We ran r2SCAN+rVV10 on CdN4H12B6O10(1 1 0) surface (space group Fdd2) (top layer H (out of NH4B2O2), then half a plane of O, B, NH3B2O2 (out of NH4B2O2) and H2O2) and found that its position of filled surface states above the valence band edge is 1.23 eV and its half the trace of the surface stress tensor (tensile positive) is 0.3 N/m. We ran DFT-r2SCAN on MgB2S4O16(1 1 -1) surface (space group C2/c) (top layer O, then O, O, S and MgO) and found that its position of filled surface states above the valence band edge is 1.34 eV, its lowest empty surface level below the bottom of the conduction band is 1.29 eV and its half the trace of the surface stress tensor (tensile positive) is 0.1 N/m. We ran DFT-r2SCAN on the (001) surface of Ba5Ru2O9(O2) (space group C2/c) (ending in half a plane of O over Ba and O) and found that its position of filled surface states above the valence band edge is 0.14 eV and its half the trace of the surface stress tensor (tensile positive) is 1.6 N/m. When the (01-18) surface of SrAl2O(BO3)2 (space group R-3c) (ending in O over Al) is calculated with DFT-r2SCAN, the position of filled surface states above the valence band edge is 0.56 eV and the half the trace of the surface stress tensor (tensile positive) is 1.4 N/m. We ran DFT-r2SCAN on CaSr2TeO6(0 1 0) surface (space group P21/c) (top layer O, then O and SrO) and found that its position of filled surface states above the valence band edge is 1.38 eV, its lowest empty surface level below the bottom of the conduction band is 1.29 eV and its half the trace of the surface stress tensor (tensile positive) is 0.3 N/m. When SrMo3O14P2(1 0 -1) surface (space group P21/m) (top layer O, then MoO3) is calculated with r2SCAN+U, the position of filled surface states above the valence band edge is 0.74 eV, the lowest empty surface level below the bottom of the conduction band is 0.21 eV and the half the trace of the surface stress tensor (tensile positive) is 0.8 N/m. We ran DFT-r2SCAN on the (010) surface of Mg3Nb2O8 (space group Cmce) (ending in half a plane of MgO2 over 2 O) and found that its position of filled surface states above the valence band edge is 0.74 eV and its half the trace of the surface stress tensor (tensile positive) is -1.5 N/m. We ran DFT-r2SCAN on VNbO5(1 0 1) surface (space group Pnma) (top layer half a plane of O, then Nb) and found that its position of filled surface states above the valence band edge is 0.41 eV and its half the trace of the surface stress tensor (tensile positive) is -0.6 N/m.